Computed values

## bimolecular gas-phase insertion step SiCl2 + SiH2Cl2 → SiHCl2SiHCl2
ωB97X-D3(BJ) results
Hirshfeld charge of the reaction-site Si atom in the product: 0.26 e

## the gas-phase reaction Rh(MeCp)(cod) + NH3 → Rh(NH2)(cod) + MeCpH, cod: 1,5-cyclooctadiene
transition-state theory on ωB97M-V//PBE0-D3(BJ) results
remark: not checked against measurements; the saddle lies below the separated products; the barrier from the reactants' complex may be much higher
log10 k_eff (s⁻¹) per molecule at 100 Pa co-reactant pressure and 200 °C: -15.2
log10 k_eff (s⁻¹) per molecule at 100 Pa co-reactant pressure and 300 °C: -12.2
log10 k_eff (s⁻¹) per molecule at 100 Pa co-reactant pressure and 400 °C: -10.1

## the gas-phase ion-pair formation e⁻ + HfCl(OMe) → HfCl⁺ + OCH3⁻ + e⁻
B2GP-PLYP-D3(BJ)//ωB97X-D3(BJ) results
remark: not checked against measurements; the spin-orbit correction may lower a closed shell slightly too much
thermodynamic threshold energy at 0 K: 10.98 eV

## adsorbate-free Co(0001), O atom (in C5MoO5; bonded to C, and to Co of the surface; one of 2 alike) of reacted Mo(CO)6 (split into C5MoO5 (on Co) and CO (on Co)), coverage = 1.19/nm2
r2SCAN ΔSCF on r2SCAN+rVV10 geometries results
remark: not checked against measurements; other products may be lower
O 1s XPS chemical shift (work function of the adsorbate-free surface added) from O bound to C in gas-phase molybdenum hexacarbonyl: -3.68 eV
initial-state part of the O 1s shift (relative to O bonded to C in gaseous hexacarbonylmolybdenum, after adding the adsorbate-free surface's work function): -0.62 eV
final-state (screening) part of the O 1s shift (relative to O bonded to C in gaseous hexacarbonylmolybdenum, after adding the adsorbate-free surface's work function): -3.06 eV

## lithium nickel nitride (Li5Ni3N3) (P-62m, hexagonal)
r²SCAN results
cell length a: 6.475 angstrom
unit-cell parameter c: 3.442 angstrom

## gaseous Ga(NHMe)3, name: tris(methylamido)gallium
ωB97X-D3(BJ) results
Hirshfeld partial charge on gallium: 0.55 e
Hirshfeld charge on each methylamido ligand: -0.18 e

## interstitial H in amorphous In-Ga-Zn oxide (In:Ga:Zn = 1:3:2), 168-atom sample no. 2
r2SCAN + transition-state theory results
remark: a learned potential made the glass; not checked against measurements
H/D diffusivity ratio, DH/DD, at 100 °C: 1.7
H/D diffusivity ratio, DH/DD, at 200 °C: 1.6
H/D diffusivity ratio, DH/DD, at 300 °C: 1.6
H/D diffusivity ratio, DH/DD, at 400 °C: 1.5

## aqueous Si-Br bond hydrolysis in the halogen-etched Si model cluster Si(SiH3)3-Br, pure water, 3 explicit water molecules added, via the associative pathway
r2SCAN-D4/SMD//B3LYP-D4 results
remark: this method missed its lab check; rough, as its top isn't a saddle
largest free energy barrier at 25 °C measured from the reactants or any preceding minimum: 25.9 kJ/mol
log10 of the Eyring rate constant per bond (s⁻¹) in pure water at 25 °C: 8.3